AgMg$_{2}$AlSe$_{4}$ [I$\bar{4}$2m, No. 121]; r²SCAN+rVV10; 1D u$_{rms}$(Ag) at 298 K: 0.171 Å; 1D u$_{rms}$(Mg) at 298 K: 0.127 Å; 1D u$_{rms}$(Al) at 298 K: 0.109 Å; 1D u$_{rms}$(Se) at 298 K: 0.118 Å
RbFe$_{2}$Se$_{3}$ [Cmcm, No. 63]; r²SCAN+rVV10; 1D u$_{rms}$(Rb) at 298 K: 0.166 Å; 1D u$_{rms}$(Fe) at 298 K: 0.117 Å; 1D u$_{rms}$(Se) at 298 K: 0.134 Å